Computed values

1. c-diindium trioxide, vanadium incorporated on the In sublattice, charge 0, spin 1, on the In site with 6 O at a mean 2.19 Å, about C2 symmetry, nucleus: In with 6 O at 2.18 to 2.22 Å, 3.8 Å from the atom with the most spin, mean of 2 alike: DD-PBE0 on HSE06 geometries ¹¹⁵In nuclear quadrupole coupling constant 149 MHz, N↑ − N↓ in the atom's Voronoi cell 0.001 electrons